First-principles data

Task: estimate the r2SCAN result for Ce2AmN3 [Immm].
Answer: average Bader volume of Ce 17.7 Å3, average Bader volume of Am 19.0 Å3 and average Bader volume of N 14.2 Å3

Q: What does r2SCAN+rVV10 give for NaGeVSe3 [P21/m]?
A: The heat of formation is -0.8 eV per atom.